First-principles data

Within r²SCAN+rVV10, Sr on Mo's site in 3R-MoS2 (space group R3m) is found to have a net atomic charge of Sr from Bader analysis, defect charge state -1 of 1.29 e and a net atomic charge of Sr from Bader analysis, defect charge state -2 of 1.27 e.